DFT results

Q: What does RPBE on rescaled rev-vdW-DF2 geometries give for Mg substituting for one Si atom 5.4 Å below the Si-terminated (021) surface of TiSi<sub>2</sub> in the C49 structure (lattice parameters a < c < b) (remark: the same calculation in rev-vdW-DF2 missed its lab check on pure metals; the real surface would probably be partly covered by its own adatoms)?
A: The substitution energy (Mg taken from solid Mg, Si returned to solid Si) is 1.27 eV.

Task: estimate the RPBE on rescaled rev-vdW-DF2 geometries result for Ni on one top-plane N site of the N-terminated ε-TaN(10-11) surface (remark: the same calculation in rev-vdW-DF2 missed its lab check on pure metals).
Answer: substitution energy (Ni taken from ferromagnetic solid Ni, N returned to gaseous NH3 minus 3/2 H2) 1.71 eV and segregation energy (from the like site 4.8 Å deep, negative if this site is favored) -3.22 eV